First-principles data

According to DFT (PBEsol), IrCoCu₂Al₆ (space group P3̄m1) (ordered, space group P3̄m1, 33% unlike pairs) has an electronic density of states near the Fermi level (within about 0.4 eV) of 0.286 states/eV per atom and a ΔE relative to the P3m1 configuration of 0.159 meV per atom.
At the DFT (r2SCAN) level, CoRuNi₂ (space group Pmm2) (Pmm2 ordering) shows an electronic density of states near the Fermi level (within about 0.4 eV) of 1.168 states/eV per atom, a spin polarization near the Fermi level of -32.18 % and a maximum local spin moment of 1.903 μB.
According to OFR2, WPt3Se8 (space group C2/m) has an electronic density of states near the Fermi level (within about 0.4 eV) of 0.374 states/eV per atom.
At the TASK level, ordered Sn₀.₅₆₂₅Si₀.₄₃₇₅ (space group P3m1) (+0.75% biaxial strain parallel to (0001)) shows an electronic density of states near the Fermi level (within about 0.4 eV) of 0.101 states/eV per atom.